First-principles data

With r2SCAN+D3(BJ), we obtain for W2HfS2Se4 in P3m1 a mean density of states in a window of roughly ±0.2 eV centred on E_F of 0.096 states/eV per atom.

Calculations on HfWSe2Te2 in P3m1, no. 156 (pressurized to 1.5 GPa) with rMS-RPBEl yield a calculated bandgap energy of 0.00 eV.

With EAM (force field), we obtain for TiNi7 intermetallic in P-6m2, no. 187 a C44 of 48.48 GPa, a Poisson's ratio from the Hill-averaged bulk and shear moduli of 0.311, a v_L (polycrystal) of 5.440 km s⁻¹, a polycrystalline shear wave velocity of 2.849 km s⁻¹ and a Debye characteristic temperature from elastic data of 418.5 K.

Calculations on zirconium oxide (Zr3O) in P6_322, no. 182 ((0001)-plane biaxial strain: -1%) with optB86b-vdW yield a mean density of states in a window of roughly ±0.2 eV centred on E_F of 0.722 states/eV per atom.

With r2SCAN meta-GGA, we obtain for Ba2SrScTi2O9 in P-3m1, no. 164 a mean density of states in a window of roughly ±0.4 eV centred on E_F of 0.501 states/eV per atom.

Calculations on H2Ca2O3 in P-3m1, no. 164 (uniaxially strained by +0.8% along [11-20]) with HSE06 hybrid DFT yield a calculated minimum direct band gap of 5.616 eV and a median optical transition energy E_med of 11.69 eV.

Calculations on Ti6Si2BC in C2/m, no. 12 with PET-OMat-S (machine-learned potential) (remark: without LO-TO splitting) yield a highest-frequency Γ mode without LO–TO splitting of 617 1/cm.

With r2SCAN-L, we obtain for Fe4CoIn2 intermetallic in R-3m, no. 166 a magnetization M of 1.50 μB/atom.